Calculated properties

HSE06 run on AlN, arsenic atom occupying a nitrogen lattice site (As(N)) (remark: As_N can rearrange into a lower defect) finished: net spin moment (charge +3) = 1 μB, net spin moment (charge +1) = 1 μB, net spin moment (charge 0) = 0 μB